Computed values

NiCu₆Zn in P4/mmm
functional: SevenNet-0 (machine-learned potential)
volume: 11.9 Å^3/atom

FrLiHgSe2 in I-4m2
functional: DFT-r2SCAN
volume: 29.6 Å^3/atom

HfPdCuIn in F-43m
functional: PET-OMat-S (machine-learned potential)
volume: 17.2 Å^3/atom

Cd₅ZnS₃Se₃ in P3m1
functional: DFT-r2SCAN
volume: 26.1 Å^3/atom

WTeO6 in Cmmm, +1.6% biaxial strain in the (100) plane
functional: DFT-PBEsol
volume: 15.0 Å^3/atom

TaW4Mo4 in I4/mmm
functional: DFT-HSE06
volume: 15.8 Å^3/atom

BaNiSe₃ in P6₃/mmc
functional: DFT-PBEsol
volume: 22.9 Å^3/atom

ScCrW4 in Cm, at 6 GPa
functional: HSE12
volume: 15.4 Å^3/atom